DFT results

crystal & symmetry & system & theory & result \\
\hline
WRe$_3$B$_8$ & No. 44 & under biaxial strain of +1.2% in the (001) plane & GGA-PBEsol & distance from Re to its farthest first-shell neighbor 2.297 Å; (001) out-of-plane strain -0.603 % \\
ReMo3S8 & Imm2, #44 & at 2 GPa & PBE+D3(BJ) & distance from Re to its farthest first-shell neighbor 2.399 Å; dilatation ΔV/V -3.406 % \\
orthorhombic PtRuRe2Si2 & #31 & - & GGA-PBEsol & distance from Re to its farthest first-shell neighbor 2.586 Å \\
YRe$_2$SiC & No. 63 & under biaxial strain of +2% in the (001) plane & GGA-PBE & distance from Re to its farthest first-shell neighbor 1.957 Å; (001) out-of-plane strain -1.943 % \\
Re$_4$S$_5$Se$_3$ & No. 6 & under biaxial strain of -3% in the (001) plane & PBE+D3(BJ) & distance from Re to its farthest first-shell neighbor 2.961 Å; (001) out-of-plane strain 2.205 % \\
ReWS$_4$ & No. 6 & [100] axis strained uniaxially by +1.5% & PBE+D3(BJ) & distance from Re to its farthest first-shell neighbor 2.409 Å; average transverse strain -0.363 % \\